With r²SCAN on r²SCAN+rVV10 geometries, we obtain for a free-standing (100) film of 6 cation layers cut from polar orthorhombic (Pca21) ZrO2 (polar axis c, 1×2 cell, bare, doped with 1 Nb for Zr and 1 N for O per 51 Å² cell, dopants in the outermost cation layer) (remark: not checked against measurements) a solution energy (taking up monoclinic NbON and giving off monoclinic ZrO2) of -0.200 eV per Nb and a change on doping in the vacuum-level step (face near the dopants minus far face) of -0.21 eV.